| compound | case | theory | remark | initial-state chemical shift of the O 1s binding energy from its mean in the defect-free film [eV] | initial-state contribution to the O 1s binding energy shift, referenced to the same atom with no defect present [eV] |
|---|---|---|---|---|---|
| amorphous InGaZnO4 of low density (5.24 g/cm³) | O atom (neighbours Ga at 1.87 Å (which has 4 O), Zn at 2.04 Å (4 O), In at 2.25 Å (6 O), In at 2.25 Å (5 O); 3.89 Å from the defect) at an O vacancy holding one H (charge -1; as H on metal; the missing O was bonded to 2 In and 2 Zn; nearest metals Zn at 2.1 Å, In at 2.2 Å, In at 2.3 Å, Zn at 2.3 Å and Ga at 3.4 Å) | r²SCAN | not checked against measurements; a learned potential made the glass; it may ionize in a larger cell; metals trap two of the electrons, and in HSE06 such forms are almost never as stable as charge +1; without the cell's charged background, about 0.2 eV higher per unit of positive charge; with the core hole its sign may differ | 0.17 | -0.34 |